First-principles data

Calculations on the gas-phase reaction Hf(N(CH3)2)3Cp + Si(NH2)4 → Hf(N(CH3)2)3(NH2) + Si(NH2)3(cyclo[CHCHCHCHCH]) (second reactant: a molecular model of an amino group; surface modeled: silicon nitride) with transition-state theory with Eckart tunneling on r²SCAN-D4//ωB97X-D3(BJ) (remark: not checked against measurements; another of the model's groups binds in the highest saddle, which may lie too low) yield a log₁₀ of the rate coefficient in cm³ molecule⁻¹ s⁻¹ at 100 °C in the high-pressure limit of -28.4, a log₁₀ of the rate coefficient in cm³ molecule⁻¹ s⁻¹ at 200 °C in the high-pressure limit of -26.1, a log₁₀ of the rate coefficient in cm³ molecule⁻¹ s⁻¹ at 300 °C in the high-pressure limit of -24.6 and a log₁₀ of the rate coefficient in cm³ molecule⁻¹ s⁻¹ at 400 °C in the high-pressure limit of -23.5.

With transition-state theory with Eckart tunneling on ωB97M-V//ωB97X-D3(BJ), we obtain for the gas-phase protolysis Ti(OH)2I2 + H2O → Ti(OH)3I + HI (remark: this method missed its lab check on rates) a log₁₀ of the rate coefficient in cm³ molecule⁻¹ s⁻¹ at 100 °C in the high-pressure limit of -16.2, a log₁₀ of the rate coefficient in cm³ molecule⁻¹ s⁻¹ at 200 °C in the high-pressure limit of -15.6, a log₁₀ of the rate coefficient in cm³ molecule⁻¹ s⁻¹ at 300 °C in the high-pressure limit of -15.3 and a log₁₀ of the rate coefficient in cm³ molecule⁻¹ s⁻¹ at 400 °C in the high-pressure limit of -15.0.

With transition-state theory with Eckart tunneling on PW6B95-D3(BJ)//ωB97X-D3(BJ), we obtain for the ligand-exchange pathway from HfH2Cl2 + SiH4 to HfH3Cl + SiH3Cl in the gas phase (remark: not checked against measurements) a log₁₀ of the rate coefficient in cm³ molecule⁻¹ s⁻¹ at 100 °C in the high-pressure limit of -28.0, a log₁₀ of the rate coefficient in cm³ molecule⁻¹ s⁻¹ at 200 °C in the high-pressure limit of -24.7, a log₁₀ of the rate coefficient in cm³ molecule⁻¹ s⁻¹ at 300 °C in the high-pressure limit of -22.7 and a log₁₀ of the rate coefficient in cm³ molecule⁻¹ s⁻¹ at 400 °C in the high-pressure limit of -21.3.

With transition-state theory with Eckart tunneling on CCSD(T)//ωB97X-D3(BJ), we obtain for the gas-phase proton-transfer reaction Al(CH3)ClI + HI → AlClI2 + CH4 (remark: the same calculation in ωB97M-V missed its lab check on rates; its basis overbinds saddles with such heavy atoms, so the barrier is probably too low) a log₁₀ of the rate coefficient in cm³ molecule⁻¹ s⁻¹ at 100 °C in the high-pressure limit of -17.9, a log₁₀ of the rate coefficient in cm³ molecule⁻¹ s⁻¹ at 200 °C in the high-pressure limit of -17.1, a log₁₀ of the rate coefficient in cm³ molecule⁻¹ s⁻¹ at 300 °C in the high-pressure limit of -16.5 and a log₁₀ of the rate coefficient in cm³ molecule⁻¹ s⁻¹ at 400 °C in the high-pressure limit of -16.1.

Calculations on gas-phase protolytic ligand exchange between WF6 and CH3C(O)OH forming W(CH3C(O)O)F5 and HF with transition-state theory with Eckart tunneling on CCSD(T)//ωB97X-D3(BJ) (ωB97X-V for some structures) (remark: the same calculation in ωB97M-V missed its lab check on rates; its basis overbinds saddles with such heavy atoms, so the barrier is probably too low) yield a log₁₀ of the rate coefficient in cm³ molecule⁻¹ s⁻¹ at 100 °C in the high-pressure limit of -21.0, a log₁₀ of the rate coefficient in cm³ molecule⁻¹ s⁻¹ at 200 °C in the high-pressure limit of -19.6, a log₁₀ of the rate coefficient in cm³ molecule⁻¹ s⁻¹ at 300 °C in the high-pressure limit of -18.7 and a log₁₀ of the rate coefficient in cm³ molecule⁻¹ s⁻¹ at 400 °C in the high-pressure limit of -18.0.

Calculations on the gas-phase proton-transfer reaction Ta(CH3O)2(CH3)Cl2 + CH3OH → Ta(CH3O)3Cl2 + CH4 with transition-state theory with Eckart tunneling on r²SCAN-D4//ωB97X-D3(BJ) (remark: the same calculation in ωB97M-V missed its lab check on rates) yield a log₁₀ of the rate coefficient in cm³ molecule⁻¹ s⁻¹ at 100 °C in the high-pressure limit of -14.4, a log₁₀ of the rate coefficient in cm³ molecule⁻¹ s⁻¹ at 200 °C in the high-pressure limit of -14.5, a log₁₀ of the rate coefficient in cm³ molecule⁻¹ s⁻¹ at 300 °C in the high-pressure limit of -14.6 and a log₁₀ of the rate coefficient in cm³ molecule⁻¹ s⁻¹ at 400 °C in the high-pressure limit of -14.5.

With transition-state theory with Eckart tunneling on r²SCAN-D4//ωB97X-D3(BJ), we obtain for the vapor-phase conversion of Pt(CH3)2(CO) into Pt(C2H5)(CH3)2I(CO) via CH3CH2I oxidative addition (remark: the same calculation in ωB97M-V missed its lab check on rates; may be far slower at low pressure; backside and radical paths weren't searched) a log₁₀ of the rate coefficient in cm³ molecule⁻¹ s⁻¹ at 100 °C in the high-pressure limit of -18.9, a log₁₀ of the rate coefficient in cm³ molecule⁻¹ s⁻¹ at 200 °C in the high-pressure limit of -18.2, a log₁₀ of the rate coefficient in cm³ molecule⁻¹ s⁻¹ at 300 °C in the high-pressure limit of -17.7 and a log₁₀ of the rate coefficient in cm³ molecule⁻¹ s⁻¹ at 400 °C in the high-pressure limit of -17.3.

With transition-state theory with Eckart tunneling on r²SCAN-D4//ωB97X-D3(BJ), we obtain for the gas-phase reaction Si(CH3)3(NHSi(CH3)3) + Si(NH2)(OSiH3)3 → Si(CH3)3(NH2) + Si(CH3)3(NHSi(OSiH3)3) (second reactant: a molecular model of an amino group on oxide; surface modeled: silicon oxynitride) (remark: not checked against measurements) a log₁₀ of the rate coefficient in cm³ molecule⁻¹ s⁻¹ at 100 °C in the high-pressure limit of -34.8, a log₁₀ of the rate coefficient in cm³ molecule⁻¹ s⁻¹ at 200 °C in the high-pressure limit of -31.7, a log₁₀ of the rate coefficient in cm³ molecule⁻¹ s⁻¹ at 300 °C in the high-pressure limit of -29.7 and a log₁₀ of the rate coefficient in cm³ molecule⁻¹ s⁻¹ at 400 °C in the high-pressure limit of -28.2.

With transition-state theory with Eckart tunneling on PW6B95-D3(BJ)//ωB97X-D3(BJ), we obtain for the ligand-exchange pathway from SnCl2 + Al(C2H5)3 to Sn(C2H5)Cl + Al(C2H5)2Cl in the gas phase (remark: not checked against measurements; in ωB97M-V at 300 °C it's limited by collisions, so only an upper bound; overstated, as the saddle lies below the reactants) a log₁₀ of the rate coefficient in cm³ molecule⁻¹ s⁻¹ at 100 °C in the high-pressure limit of -9.6, a log₁₀ of the rate coefficient in cm³ molecule⁻¹ s⁻¹ at 200 °C in the high-pressure limit of -9.6, a log₁₀ of the rate coefficient in cm³ molecule⁻¹ s⁻¹ at 300 °C in the high-pressure limit of -9.9 and a log₁₀ of the rate coefficient in cm³ molecule⁻¹ s⁻¹ at 400 °C in the high-pressure limit of -10.5.

Calculations on the gas-phase proton-transfer reaction NiCl2 + PH3 → Ni(PH2)Cl + HCl with transition-state theory with Eckart tunneling on PBE0-D3(BJ)//ωB97X-D3(BJ) (remark: the same calculation in ωB97M-V missed its lab check on rates) yield a log₁₀ of the rate coefficient in cm³ molecule⁻¹ s⁻¹ at 100 °C in the high-pressure limit of -20.7, a log₁₀ of the rate coefficient in cm³ molecule⁻¹ s⁻¹ at 200 °C in the high-pressure limit of -18.8, a log₁₀ of the rate coefficient in cm³ molecule⁻¹ s⁻¹ at 300 °C in the high-pressure limit of -17.6 and a log₁₀ of the rate coefficient in cm³ molecule⁻¹ s⁻¹ at 400 °C in the high-pressure limit of -16.7.

With transition-state theory with Eckart tunneling on PW6B95-D3(BJ)//ωB97X-D3(BJ), we obtain for the gas-phase protolysis Ru(CH3)Cp(CO)2 + HCOOH → Ru(HCOO)Cp(CO)2 + CH4 (remark: the same calculation in ωB97M-V missed its lab check on rates; one step's saddle wasn't found in DFT) a log₁₀ of the rate coefficient in cm³ molecule⁻¹ s⁻¹ at 100 °C in the high-pressure limit of -29.9, a log₁₀ of the rate coefficient in cm³ molecule⁻¹ s⁻¹ at 200 °C in the high-pressure limit of -26.7, a log₁₀ of the rate coefficient in cm³ molecule⁻¹ s⁻¹ at 300 °C in the high-pressure limit of -24.5 and a log₁₀ of the rate coefficient in cm³ molecule⁻¹ s⁻¹ at 400 °C in the high-pressure limit of -23.0.

With transition-state theory with Eckart tunneling on r²SCAN-D4//ωB97X-D3(BJ), we obtain for the gas-phase proton-transfer reaction SiHF2CH3 + HF → SiHF3 + CH4 (remark: the same calculation in ωB97M-V missed its lab check on rates) a log₁₀ of the rate coefficient in cm³ molecule⁻¹ s⁻¹ at 100 °C in the high-pressure limit of -29.2, a log₁₀ of the rate coefficient in cm³ molecule⁻¹ s⁻¹ at 200 °C in the high-pressure limit of -25.9, a log₁₀ of the rate coefficient in cm³ molecule⁻¹ s⁻¹ at 300 °C in the high-pressure limit of -23.7 and a log₁₀ of the rate coefficient in cm³ molecule⁻¹ s⁻¹ at 400 °C in the high-pressure limit of -22.1.

With transition-state theory with Eckart tunneling on CCSD(T)//ωB97X-D3(BJ), we obtain for the gas-phase oxidative addition RhCp + HF → RhHCpF (remark: the same calculation in ωB97M-V missed its lab check on rates; needs a change of spin, so may be far slower; may be far slower at low pressure; its basis overbinds saddles with such heavy atoms, so the barrier is probably too low) a log10 of the high-pressure-limit rate constant (cm³ molecule⁻¹ s⁻¹) for the singlet pathway at 100 °C of -14.2, a log10 of the high-pressure-limit rate constant (cm³ molecule⁻¹ s⁻¹) for the singlet pathway at 200 °C of -13.9, a log10 of the high-pressure-limit rate constant (cm³ molecule⁻¹ s⁻¹) for the singlet pathway at 300 °C of -13.6 and a log10 of the high-pressure-limit rate constant (cm³ molecule⁻¹ s⁻¹) for the singlet pathway at 400 °C of -13.4.

With transition-state theory with Eckart tunneling on PBE0-D3(BJ)//ωB97X-D3(BJ), we obtain for the gas-phase addition WO2Cl2 + SiH3N(CH3)2 → WO(N(CH3)2)(SiH3O)Cl2 (remark: not checked against measurements; overstated, as the saddle lies below the reactants; may be far slower at low pressure) a log₁₀ of the rate coefficient in cm³ molecule⁻¹ s⁻¹ at 100 °C in the high-pressure limit of -14.8, a log₁₀ of the rate coefficient in cm³ molecule⁻¹ s⁻¹ at 200 °C in the high-pressure limit of -15.2, a log₁₀ of the rate coefficient in cm³ molecule⁻¹ s⁻¹ at 300 °C in the high-pressure limit of -15.4 and a log₁₀ of the rate coefficient in cm³ molecule⁻¹ s⁻¹ at 400 °C in the high-pressure limit of -15.5.

Calculations on the gas-phase ligand exchange WH3(O)Cl + SiH4 → WH4(O) + SiH3Cl with transition-state theory with Eckart tunneling on r²SCAN-D4//ωB97X-D3(BJ) (remark: not checked against measurements) yield a log₁₀ of the rate coefficient in cm³ molecule⁻¹ s⁻¹ at 100 °C in the high-pressure limit of -24.7, a log₁₀ of the rate coefficient in cm³ molecule⁻¹ s⁻¹ at 200 °C in the high-pressure limit of -21.6, a log₁₀ of the rate coefficient in cm³ molecule⁻¹ s⁻¹ at 300 °C in the high-pressure limit of -20.0 and a log₁₀ of the rate coefficient in cm³ molecule⁻¹ s⁻¹ at 400 °C in the high-pressure limit of -18.9.

Calculations on the gas-phase abstraction RhH(CO)4 + F → Rh(CO)4 + HF with transition-state theory with Eckart tunneling on CCSD(T)//ωB97X-D3(BJ) (remark: not checked against measurements; in ωB97M-V at 300 °C it's limited by collisions, so only an upper bound; overstated, as the saddle lies below the reactants; its basis overbinds saddles with such heavy atoms, so the barrier is probably too low) yield a log₁₀ of the rate coefficient in cm³ molecule⁻¹ s⁻¹ at 100 °C in the high-pressure limit of -9.3, a log₁₀ of the rate coefficient in cm³ molecule⁻¹ s⁻¹ at 200 °C in the high-pressure limit of -9.2, a log₁₀ of the rate coefficient in cm³ molecule⁻¹ s⁻¹ at 300 °C in the high-pressure limit of -9.2 and a log₁₀ of the rate coefficient in cm³ molecule⁻¹ s⁻¹ at 400 °C in the high-pressure limit of -9.1.

With transition-state theory with Eckart tunneling on CCSD(T)//ωB97X-D3(BJ), we obtain for the gas-phase protolysis Si(NH2)3(OCH3) + NH3 → Si(NH2)4 + CH3OH (remark: the same calculation in ωB97M-V missed its lab check on rates) a log₁₀ of the rate coefficient in cm³ molecule⁻¹ s⁻¹ at 100 °C in the high-pressure limit of -31.4, a log₁₀ of the rate coefficient in cm³ molecule⁻¹ s⁻¹ at 200 °C in the high-pressure limit of -27.9, a log₁₀ of the rate coefficient in cm³ molecule⁻¹ s⁻¹ at 300 °C in the high-pressure limit of -25.5 and a log₁₀ of the rate coefficient in cm³ molecule⁻¹ s⁻¹ at 400 °C in the high-pressure limit of -23.8.

With transition-state theory with Eckart tunneling on r²SCAN-D4//ωB97X-D3(BJ), we obtain for the gas-phase protolysis Ru(C2H5)Cp(CO)2 + CH3OH → Ru(CH3O)Cp(CO)2 + C2H6 (remark: the same calculation in ωB97M-V missed its lab check on rates; part of the path wasn't followed, so the barrier may be higher) a log₁₀ of the rate coefficient in cm³ molecule⁻¹ s⁻¹ at 100 °C in the high-pressure limit of -35.1, a log₁₀ of the rate coefficient in cm³ molecule⁻¹ s⁻¹ at 200 °C in the high-pressure limit of -31.0, a log₁₀ of the rate coefficient in cm³ molecule⁻¹ s⁻¹ at 300 °C in the high-pressure limit of -28.3 and a log₁₀ of the rate coefficient in cm³ molecule⁻¹ s⁻¹ at 400 °C in the high-pressure limit of -26.3.

With transition-state theory with Eckart tunneling on ωB97M-V//ωB97X-D3(BJ), we obtain for the gas-phase proton-transfer reaction Sn(CH3)I3 + HI → SnI4 + CH4 (remark: this method missed its lab check on rates) a log₁₀ of the rate coefficient in cm³ molecule⁻¹ s⁻¹ at 100 °C in the high-pressure limit of -34.6, a log₁₀ of the rate coefficient in cm³ molecule⁻¹ s⁻¹ at 200 °C in the high-pressure limit of -30.3, a log₁₀ of the rate coefficient in cm³ molecule⁻¹ s⁻¹ at 300 °C in the high-pressure limit of -27.5 and a log₁₀ of the rate coefficient in cm³ molecule⁻¹ s⁻¹ at 400 °C in the high-pressure limit of -25.4.

With transition-state theory with Eckart tunneling on CCSD(T)//ωB97X-D3(BJ), we obtain for the gas-phase proton-transfer reaction SiHBr3 + H2 → SiH2Br2 + HBr (remark: the same calculation in ωB97M-V missed its lab check on rates; its basis overbinds saddles with such heavy atoms, so the barrier is probably too low) a log₁₀ of the rate coefficient in cm³ molecule⁻¹ s⁻¹ at 100 °C in the high-pressure limit of -44.1, a log₁₀ of the rate coefficient in cm³ molecule⁻¹ s⁻¹ at 200 °C in the high-pressure limit of -37.2, a log₁₀ of the rate coefficient in cm³ molecule⁻¹ s⁻¹ at 300 °C in the high-pressure limit of -32.7 and a log₁₀ of the rate coefficient in cm³ molecule⁻¹ s⁻¹ at 400 °C in the high-pressure limit of -29.5.

With transition-state theory with Eckart tunneling on PW6B95-D3(BJ)//ωB97X-D3(BJ), we obtain for the ligand-exchange pathway from InH(CH3)2 + SiH4 to InH2(CH3) + SiH3CH3 in the gas phase (remark: not checked against measurements) a log₁₀ of the rate coefficient in cm³ molecule⁻¹ s⁻¹ at 100 °C in the high-pressure limit of -30.9, a log₁₀ of the rate coefficient in cm³ molecule⁻¹ s⁻¹ at 200 °C in the high-pressure limit of -27.2, a log₁₀ of the rate coefficient in cm³ molecule⁻¹ s⁻¹ at 300 °C in the high-pressure limit of -24.8 and a log₁₀ of the rate coefficient in cm³ molecule⁻¹ s⁻¹ at 400 °C in the high-pressure limit of -23.0.

Calculations on the ligand-exchange pathway from BBr3 + AlI3 to BBr2I + AlBrI2 in the gas phase with transition-state theory with Eckart tunneling on ωB97M-V//ωB97X-D3(BJ) (remark: not checked against measurements; overstated, as the saddle lies below the reactants) yield a log₁₀ of the rate coefficient in cm³ molecule⁻¹ s⁻¹ at 100 °C in the high-pressure limit of -13.4, a log₁₀ of the rate coefficient in cm³ molecule⁻¹ s⁻¹ at 200 °C in the high-pressure limit of -13.9, a log₁₀ of the rate coefficient in cm³ molecule⁻¹ s⁻¹ at 300 °C in the high-pressure limit of -14.2 and a log₁₀ of the rate coefficient in cm³ molecule⁻¹ s⁻¹ at 400 °C in the high-pressure limit of -14.4.

Calculations on the gas-phase ligand exchange Ru(C2H5)Cp(CO)2 + TiCl4 → RuCpCl(CO)2 + Ti(C2H5)Cl3 with transition-state theory with Eckart tunneling on PBE0-D3(BJ)//ωB97X-D3(BJ) (remark: not checked against measurements) yield a log₁₀ of the rate coefficient in cm³ molecule⁻¹ s⁻¹ at 100 °C in the high-pressure limit of -33.8, a log₁₀ of the rate coefficient in cm³ molecule⁻¹ s⁻¹ at 200 °C in the high-pressure limit of -29.9, a log₁₀ of the rate coefficient in cm³ molecule⁻¹ s⁻¹ at 300 °C in the high-pressure limit of -27.3 and a log₁₀ of the rate coefficient in cm³ molecule⁻¹ s⁻¹ at 400 °C in the high-pressure limit of -25.5.

Calculations on the gas-phase protolysis Ir(MeCp)(cod) + N2H4 → Ir(NH2NH)(cod) + MeCpH (MeCpH: 1-methylcyclopentadiene, cod: 1,5-cyclooctadiene) with transition-state theory with Eckart tunneling on ωB97M-V//ωB97X-D3(BJ) (remark: this method missed its lab check on rates) yield a log₁₀ of the rate coefficient in cm³ molecule⁻¹ s⁻¹ at 100 °C in the high-pressure limit of -34.7, a log₁₀ of the rate coefficient in cm³ molecule⁻¹ s⁻¹ at 200 °C in the high-pressure limit of -30.5, a log₁₀ of the rate coefficient in cm³ molecule⁻¹ s⁻¹ at 300 °C in the high-pressure limit of -27.7 and a log₁₀ of the rate coefficient in cm³ molecule⁻¹ s⁻¹ at 400 °C in the high-pressure limit of -25.8.

With transition-state theory with Eckart tunneling on PW6B95-D3(BJ)//ωB97X-D3(BJ), we obtain for the gas-phase proton-transfer reaction SiF4 + (CH3)3CNH2 → SiF3NHC(CH3)3 + HF (remark: the same calculation in ωB97M-V missed its lab check on rates) a log₁₀ of the rate coefficient in cm³ molecule⁻¹ s⁻¹ at 100 °C in the high-pressure limit of -27.4, a log₁₀ of the rate coefficient in cm³ molecule⁻¹ s⁻¹ at 200 °C in the high-pressure limit of -24.7, a log₁₀ of the rate coefficient in cm³ molecule⁻¹ s⁻¹ at 300 °C in the high-pressure limit of -22.9 and a log₁₀ of the rate coefficient in cm³ molecule⁻¹ s⁻¹ at 400 °C in the high-pressure limit of -21.6.

With transition-state theory with Eckart tunneling on PW6B95-D3(BJ)//ωB97X-D3(BJ), we obtain for the gas-phase silylation Co(acac)2 + SiH2Cl2 → Co(SiHCl2)(acac) + Hacac (Hacac: acetylacetone (enol), acac: acetylacetonate) (remark: not checked against measurements) a log₁₀ of the rate coefficient in cm³ molecule⁻¹ s⁻¹ at 100 °C in the high-pressure limit of -34.6, a log₁₀ of the rate coefficient in cm³ molecule⁻¹ s⁻¹ at 200 °C in the high-pressure limit of -30.4, a log₁₀ of the rate coefficient in cm³ molecule⁻¹ s⁻¹ at 300 °C in the high-pressure limit of -27.6 and a log₁₀ of the rate coefficient in cm³ molecule⁻¹ s⁻¹ at 400 °C in the high-pressure limit of -25.6.

With transition-state theory with Eckart tunneling on r²SCAN-D4//ωB97X-D3(BJ), we obtain for the ligand-exchange pathway from Nb(CH3)3Cl2 + BH3 to NbH(CH3)2Cl2 + BH2CH3 in the gas phase (remark: not checked against measurements; part of the path wasn't followed, so the barrier may be higher) a log₁₀ of the rate coefficient in cm³ molecule⁻¹ s⁻¹ at 100 °C in the high-pressure limit of -16.4, a log₁₀ of the rate coefficient in cm³ molecule⁻¹ s⁻¹ at 200 °C in the high-pressure limit of -15.6, a log₁₀ of the rate coefficient in cm³ molecule⁻¹ s⁻¹ at 300 °C in the high-pressure limit of -15.0 and a log₁₀ of the rate coefficient in cm³ molecule⁻¹ s⁻¹ at 400 °C in the high-pressure limit of -14.6.

Calculations on the ligand-exchange pathway from SiBr4 + TiCl4 to SiBr3Cl + TiBrCl3 in the gas phase with transition-state theory with Eckart tunneling on PW6B95-D3(BJ)//ωB97X-D3(BJ) (remark: not checked against measurements) yield a log₁₀ of the rate coefficient in cm³ molecule⁻¹ s⁻¹ at 100 °C in the high-pressure limit of -30.2, a log₁₀ of the rate coefficient in cm³ molecule⁻¹ s⁻¹ at 200 °C in the high-pressure limit of -26.9, a log₁₀ of the rate coefficient in cm³ molecule⁻¹ s⁻¹ at 300 °C in the high-pressure limit of -24.8 and a log₁₀ of the rate coefficient in cm³ molecule⁻¹ s⁻¹ at 400 °C in the high-pressure limit of -23.3.

With transition-state theory with Eckart tunneling on PW6B95-D3(BJ)//ωB97X-D3(BJ), we obtain for the gas-phase abstraction pathway from Ga(C2H5)3 + O to Ga(C2H4)(C2H5)2 + OH (remark: in ωB97M-V at 300 °C it's limited by collisions, so only an upper bound; overstated, as the saddle lies below the reactants; the pair may be trapped as a complex) a log₁₀ of the rate coefficient in cm³ molecule⁻¹ s⁻¹ at 100 °C in the high-pressure limit of -9.2, a log₁₀ of the rate coefficient in cm³ molecule⁻¹ s⁻¹ at 200 °C in the high-pressure limit of -9.2, a log₁₀ of the rate coefficient in cm³ molecule⁻¹ s⁻¹ at 300 °C in the high-pressure limit of -9.1 and a log₁₀ of the rate coefficient in cm³ molecule⁻¹ s⁻¹ at 400 °C in the high-pressure limit of -9.1.

With transition-state theory with Eckart tunneling on r²SCAN-D4//ωB97X-D3(BJ), we obtain for the gas-phase protolysis Mo(CH2CHCH2)Cp(CO)2 + H2O2 → Mo(OOH)Cp(CO)2 + CH3CHCH2 (remark: the same calculation in ωB97M-V missed its lab check on rates; part of the path wasn't followed, so the barrier may be higher) a log₁₀ of the rate coefficient in cm³ molecule⁻¹ s⁻¹ at 100 °C in the high-pressure limit of -22.8, a log₁₀ of the rate coefficient in cm³ molecule⁻¹ s⁻¹ at 200 °C in the high-pressure limit of -21.0, a log₁₀ of the rate coefficient in cm³ molecule⁻¹ s⁻¹ at 300 °C in the high-pressure limit of -19.8 and a log₁₀ of the rate coefficient in cm³ molecule⁻¹ s⁻¹ at 400 °C in the high-pressure limit of -18.9.

With transition-state theory with Eckart tunneling on PBE0-D3(BJ)//ωB97X-D3(BJ), we obtain for the ligand-exchange pathway from ZrF4 + BCl3 to ZrClF3 + BCl2F in the gas phase (remark: not checked against measurements; overstated, as the saddle lies below the reactants) a log₁₀ of the rate coefficient in cm³ molecule⁻¹ s⁻¹ at 100 °C in the high-pressure limit of -13.2, a log₁₀ of the rate coefficient in cm³ molecule⁻¹ s⁻¹ at 200 °C in the high-pressure limit of -13.3, a log₁₀ of the rate coefficient in cm³ molecule⁻¹ s⁻¹ at 300 °C in the high-pressure limit of -13.4 and a log₁₀ of the rate coefficient in cm³ molecule⁻¹ s⁻¹ at 400 °C in the high-pressure limit of -13.4.

With transition-state theory with Eckart tunneling on CCSD(T)//ωB97X-D3(BJ), we obtain for gas-phase protolytic ligand exchange between RhCl3 and (CH3)2NNH2 forming Rh(CH3N(CH3)NH)Cl2 and HCl (remark: the same calculation in ωB97M-V missed its lab check on rates; in ωB97M-V at 300 °C it's limited by collisions, so only an upper bound; a ground state's spin is unsure; overstated, as the saddle lies below the reactants; its basis overbinds saddles with such heavy atoms, so the barrier is probably too low) a log₁₀ of the rate coefficient in cm³ molecule⁻¹ s⁻¹ at 100 °C in the high-pressure limit of -9.5, a log₁₀ of the rate coefficient in cm³ molecule⁻¹ s⁻¹ at 200 °C in the high-pressure limit of -9.4, a log₁₀ of the rate coefficient in cm³ molecule⁻¹ s⁻¹ at 300 °C in the high-pressure limit of -9.4 and a log₁₀ of the rate coefficient in cm³ molecule⁻¹ s⁻¹ at 400 °C in the high-pressure limit of -9.4.